DFT results

r²SCAN on r²SCAN+rVV10 geometries run on substrate-free HfO₂ film with a thickness of 6 cation layers, cut parallel to the (001) plane of the polar Pca21 crystal, bulk polarization along c, both surfaces with 2 H₂O adsorbed apiece per 26 Å² cell, surface polarity assigned as cleaved (remark: not checked against measurements) finished: energy of the crystal that it was cut from relative to the bulk monoclinic (P21/c) phase = 61.7 meV per cation
PBEsol on r²SCAN+rVV10 geometries run on a free-standing (111) film of 4 cation layers cut from polar orthorhombic (Pca21) Hf0.5Zr0.5O2, polar axis c, Hf and Zr in alternate planes, bare (remark: not checked against measurements) finished: energy of the crystal that it was cut from relative to the bulk monoclinic (P21/c) phase = 55.2 meV per cation, vacuum level at the polarization's positive face minus that at its negative face = -1.38 eV
PBEsol on r²SCAN+rVV10 geometries run on a free-standing (111) film of 4 cation layers cut from non-polar orthorhombic (Pbcn) ZrO2, indexed on a 5.0 × 5.6 × 5.2 Å cell, bare (remark: not checked against measurements) finished: energy of the crystal that it was cut from relative to the bulk monoclinic (P21/c) phase = 159.5 meV per cation